GGA-PBEsol gives Ba4Zr3SnO12 (space group P4/mmm, No. 123) ((001) biaxial strain, ε∥ = +2%, ε⊥ = 0) a conduction-band effective mass of 0.59 m₀.
LDA predicts that Ba4HfSnZr2O12 (space group P4/mmm) (remark: doubtful) has a conduction-band effective mass of 0.51 m₀.
GGA-PBEsol predicts that a nanosheet of SnO (tin monoxide) (uniaxial strain of +2% in the sheet plane, transverse to the shortest primitive vector) has a conduction-band effective mass of 0.42 m₀.
GGA-PBEsol gives CaLa2S4 (space group I-42d) (+2% biaxial strain in the (001) plane) a conduction-band effective mass of 0.59 m₀.
GGA-PBE gives ordered AlAs0.5Sb0.5 (space group P-4m2, No. 115) a conduction-band effective mass of 0.11 m₀.
LDA predicts that Y3In5N8 (space group Cmm2, No. 35) (+1.2% isotropic strain within the (001) plane) has a conduction-band effective mass of 0.18 m₀.
r²SCAN gives Mg2ZnO3 (space group P-3m1) (-0.8% uniaxial strain along [0001]) a conduction-band effective mass of 0.34 m₀.
GGA-PBE gives Ba2SrTi3O9 (space group Pmm2, No. 25) a conduction-band effective mass of 0.65 m₀.
r²SCAN gives Hf2Sn2S7Se (space group Cm, No. 8) a conduction-band effective mass of 0.27 m₀.
LDA (VWN) predicts that C (space group Fd-3m) (-2% biaxial strain in the (001) plane) has a conduction-band effective mass of 0.40 m₀. When unstrained C (diamond, Fd-3m) is measured, the electron mass is 0.386 m_e (single crystal, conductivity, time-resolved cyclotron resonance).
MS2 predicts that ZrGeO4 (zirconium germanate) (space group P4/nbm, No. 125) has a conduction-band effective mass of 1.03 m₀.
PBE+D3(BJ) predicts that WSSe (space group P-3m1, No. 164) (remark: doubtful: the gap is so narrow that the bands may be inverted) has a conduction-band effective mass of 0.67 m₀.
GGA-PBE gives InScAl2N4 (space group P3m1, No. 156) a conduction-band effective mass of 0.27 m₀.
LDA predicts that MgScSe2I (space group I-4m2, No. 119) (remark: doubtful) has a conduction-band effective mass of 0.63 m₀.
GLLB-SC gives ordered Mo0.75W0.25S2 (space group Pmm2, No. 25) (+1.6% isotropic strain within the (010) plane) a conduction-band effective mass of 0.62 m₀.
r²SCAN predicts that ordered Sn2.25Si0.75O4 (space group C222, No. 21) ((001) biaxial strain, ε∥ = +3%, ε⊥ = 0) (remark: doubtful) has a conduction-band effective mass of 0.58 m₀.